Computed values

CaSr3Ba2S6 (C2/m, monoclinic) by r2SCAN and r2SCAN+rVV10 => highest polar longitudinal optical phonon frequency 294 cm^-1
In3BiS6 (P2_1/m, monoclinic), electrons as charge carriers by r2SCAN with spin–orbit coupling => maximum power factor per unit relaxation time (PF/τ) at 300 K 6.4 ×10¹⁰ W/(m K² s), maximum power factor per unit relaxation time (PF/τ) at 600 K 10 ×10¹⁰ W/(m K² s), maximum power factor per unit relaxation time (PF/τ) at 900 K 13 ×10¹⁰ W/(m K² s)